First-principles data

## americium arsenate (I4$_{1}$/a, No. 88)
r2SCAN shifted to the HSE06 gap results
refractive index at 589 nm (E ⊥ c): 1.92
refractive index for 589 nm light polarised parallel to the c-axis: 1.93

## TaSeBr (C2/m)
r2SCAN+rVV10 results
interband contribution to ε$_{2}$ at 0.5 eV: 18
interband contribution to ε$_{2}$ at 0.75 eV: 17
interband contribution to ε$_{2}$ at 1 eV: 4.8
interband contribution to ε$_{2}$ at 1.25 eV: 2.0
interband contribution to ε$_{2}$ at 1.5 eV: 0.90
interband contribution to ε$_{2}$ at 2 eV: 3.7

## BaSrLa$_{2}$Ir (P4/mmm, No. 123)
r²SCAN results
real part of the relative permittivity at 633 nm: -1.0
Im(ε) at 633 nm: 16

## Ag$_{3}$Br$_{4}$ (I4$_{1}$/amd, No. 141)
r2SCAN+rVV10 results
unscreened intraband plasma energy: 1.94 eV
lowest bare plasma energy over all polarisations: 0.48 eV
lowest plasmon energy: 14.11 eV
solar absorptance of an opaque sample: 80 %
light transmittance τ$_{v}$ of a 10 nm layer: 91 %
hyperbolic bandwidth: 0.11 eV

## silver bismuth disulfide (I4$_{1}$/amd, No. 141)
r²SCAN results
r2SCAN E$_{g}$ w/o SOC: 0.40 eV
experiment: AgBiS2 (phase not stated): optical gap = 0.9 eV (reflectivity)

## CsLiScBr$_{5}$ (C2/c, No. 15)
r2SCAN+rVV10 results
electron effective mass: 3.00 m_0

## ScMg$_{5}$ (Cmmm, No. 65)
r²SCAN results
DOS at E$_{F}$: 0.53 per eV per atom

## Ti$_{5}$MnRh$_{6}$ (P2/m, No. 10)
r²SCAN results
bare plasma frequency ω$_{pl}$: 2.94 eV
Fermi velocity v$_{F}$ (rms): 2.60 ×10⁵ m/s
product of resistivity and mean free path: 16.3 ×10⁻¹⁶ Ω m²
lowest plasma frequency ω$_{p}$: 2.41 eV
largest intraband plasma frequency: 3.48 eV
ρλ product along the best axis: 11.8 ×10⁻¹⁶ Ω m²